First-principles data

Al2Ga4N5P (space group Cm)
functional: SevenNet-l3i5 (machine-learned potential)
mean atomic volume: 12.6 Å³ per atom

intermetallic Pd3Pt2Ni3 (space group R3m), at 4 GPa
functional: MACE-MPA-0 (machine-learned potential)
mean atomic volume: 13.7 Å³ per atom

TiVO3 (space group R3c)
functional: vdW-DF2
mean atomic volume: 10.9 Å³ per atom

palladium niobium selenide (PdNb2Se6) (space group C2/m), +0.75% (100) biaxial strain
functional: r2SCAN+D3(BJ)
mean atomic volume: 22.0 Å³ per atom